{"compound": "amorphous SiO2 with 4.1 OH/nm²", "system": "band of the O-H stretch of weakly hydrogen-bonded OH bonded to Si (2 modes per cell) at the reacting site before the step O-H* + O-HfCl3* → (O)2HfCl2* + HCl (earlier: HfCl4 binds at O-H and loses Cl as HCl), lateral cell size 1.5 nm²", "method": "DFT-PBEsol", "remark": "not checked against measurements; one small patch, and a learned potential made the glass", "infrared intensity (per cell, field normal to the surface) [km/mol]": 300}
{"compound": "β-Si3N4(0001) surface terminated with 6.0 NH2 and 6.0 NH per nm²", "system": "band of the antisymmetric C-H stretch of CH3 bonded to N (2 modes per cell) at the reacting site after the step N-H* + SiMe3(NMe2) → N-SiMe2(NMe2)* + CH4, lateral cell size 1.5 nm²", "method": "DFT-PBEsol", "remark": "not checked against measurements; the product may have lower forms; rough, from few k-points", "infrared intensity (per cell, summed over both in-plane directions) [km/mol]": 31}
{"compound": "pristine α-Al2O3(0001)", "system": "band of the C-H stretch of CH3 bonded to N (the 2nd highest in wavenumber of 3 such; 2 modes per cell) at the reacting site after the step SiMe3(NMe2) → SiMe3* + NMe2*, lateral cell size 1.4 nm²", "method": "r2SCAN+rVV10", "remark": "not checked against measurements; the product may have lower forms", "infrared intensity (per cell, field normal to the surface) [km/mol]": 100}
{"compound": "Si(100)-(2×1):H,NH2 (one of each per dimer, NH2 at the same end of every dimer in a row)", "system": "band of the symmetric Mo-O stretch of O bonded to Mo (one mode per cell) at the reacting site after the step N-H* + MoO2Cl2 → N-MoO2Cl* + HCl, lateral cell size 1.2 nm²", "method": "r2SCAN+rVV10", "remark": "not checked against measurements; this method's intensities are noisy on Si and Ge, and weak ones by twofold or more; the product may have lower forms", "infrared intensity (per cell, field normal to the surface) [km/mol]": 0.8}
{"compound": "otherwise H-terminated 4H-SiC(11-20)", "system": "band of the Si-H stretch of SiH3 bonded to C (mixed with the Si-H stretch of SiH bonded to three C; the lower in wavenumber of 2 such; 2 modes per cell) at the reacting site after the step SiH4(g) → SiH3* + H* (at two bonded surface atoms (bare Si and bare C)), lateral cell size 1.1 nm²", "method": "DFT-PBEsol", "remark": "not checked against measurements; the product may have lower forms; rough, from few k-points", "infrared intensity (per cell, summed over both in-plane directions) [km/mol]": 540}
{"compound": "pristine Ru(0001) slab", "system": "band of the symmetric N-C stretch of CH3 bonded to N (mixed with the rock of CH3 bonded to N; one mode per cell) at the reacting site before the step NMe2* + H* → HNMe2 (earlier: HNMe2 dissociates at a bond to H), lateral cell size 1.0 nm²", "method": "rev-vdW-DF2", "remark": "not checked against measurements", "infrared intensity (per cell, field normal to the surface) [km/mol]": 5.1}
{"compound": "clean AlAs(110)", "system": "band of the Al-As stretch of AsH bonded to Al and C (mixed with the motion of the slab's own bonds; one mode per cell) at the reacting site after the step AsH2C(CH3)3(g) → AsHC(CH3)3* + H* (at two bonded surface atoms (bare Al and bare As)), lateral cell size 1.4 nm²", "method": "r2SCAN+rVV10", "remark": "not checked against measurements; the product may have lower forms", "infrared intensity (per cell, field normal to the surface) [km/mol]": 5.8}
{"compound": "GaN(10-10), with one F on each top Ga and one H on each top N", "system": "band of the Ga-F stretch of F bonded to Ga (6 modes per cell), lateral cell size 1.0 nm²", "method": "rev-vdW-DF2", "remark": "not checked against measurements", "infrared intensity (per cell, field normal to the surface) [km/mol]": 110}
{"compound": "Ge(100)-(2×1):H,OH (one of each per dimer, OH at the same end of every dimer in a row)", "system": "band of the Mo-Cl stretch of Cl bonded to Mo (mixed with the skeletal bend at Mo bonded to Cl and three O; one mode per cell) at the reacting site after the step O-H* + MoO2Cl2 → O-MoO2Cl* + HCl, lateral cell size 1.3 nm²", "method": "DFT-PBEsol", "remark": "not checked against measurements; the product may have lower forms; rough, from few k-points", "infrared intensity (per cell, summed over both in-plane directions) [km/mol]": 89}
{"compound": "hydroxylated cubic bixbyite In2O3(111) at a bridging OH coverage of 3.4 per nm²", "system": "band of the skeletal bend at Si bonded to three C and O (mixed with the skeletal bend at In bonded to six O; the lower in wavenumber of 2 such; one mode per cell) at the reacting site after the step O-H* + SiMe3(NMe2) → O-SiMe3* + HNMe2, lateral cell size 1.8 nm²", "method": "DFT-PBEsol", "remark": "not checked against measurements; the product may have lower forms; less sure, as it couples to atoms that were held; rough, from few k-points", "infrared intensity (per cell, summed over both in-plane directions) [km/mol]": 63}
{"compound": "AlN(10-10) with all Al on-top sites singly occupied by NH2 and all N on-top sites by H", "system": "band of the symmetric N-H stretch of weakly hydrogen-bonded NH2 bonded to Al and Hf (one mode per cell) at the reacting site after the step N-H* + Hf(NMe2)4 → N-Hf(NMe2)3* + HNMe2, lateral cell size 0.9 nm²", "method": "r2SCAN+rVV10", "remark": "not checked against measurements; noisy force constants; the product may have lower forms", "infrared intensity (per cell, field normal to the surface) [km/mol]": 0.9}
{"compound": "NH2/OH/NH-terminated amorphous Si2N2O (1.7, 3.4 and 3.4 groups/nm², respectively)", "system": "band of the symmetric Si-N stretch of NH bonded to two Si (one mode per cell), lateral cell size 1.2 nm²", "method": "DFT-PBEsol", "remark": "not checked against measurements; one small patch, and a learned potential made the glass; less sure, as it couples to atoms that were held", "infrared intensity (per cell, field normal to the surface) [km/mol]": 9.2}